Computed values

Crystal	System	Method	Remark	Energy change from the bare film (per pair of charges put on the faces, taking up H2O, negative if favorable) [eV]
a free-standing (101) film of 8 cation layers cut from polar orthorhombic (Pca21) Hf0.5Zr0.5O2	polar axis c, Hf and Zr in alternate planes, at -3% biaxial strain, with 1 × (OH⁻ added on the positive face and H⁺ added on the negative face) per 35 Å² cell	r2SCAN+rVV10	not checked against measurements; the bare film is only metastable	-4.002